Computed values

HSE run on Ge, point defect Au(Ge), at the measured lattice, charge -2, spin 1/2, about Cs symmetry, nucleus: Ge with 3 Ge at 2.43 to 2.46 Å and 1 Au at 2.45 Å, with the most spin (remark: sensitive to the k-mesh; rough, as it's sensitive to the k-mesh; the isotropic part lacks core polarization) finished: principal ⁷³Ge hyperfine value (smallest in size) = -83.4 MHz, principal ⁷³Ge hyperfine value (middle in size) = -84.1 MHz, principal ⁷³Ge hyperfine value (largest in size) = -114 MHz